Pb5SnS5Se (P3m1) was studied in MACE-MPA-0 (machine-learned potential), where its bulk modulus B0 equals 47 GPa.

Within PET-OMat-S (machine-learned potential), SnMn₂SeS₂ (C2/m) (remark: not the ground state) is found to have a bulk modulus B0 of 30 GPa.

Sc₃CuO (Cmcm) was studied in MACE-MPA-0 (machine-learned potential), where its bulk modulus B0 equals 98 GPa.

Mg₆SnAl (P4/mmm) was studied in PBEsol, where its bulk modulus B0 equals 46 GPa.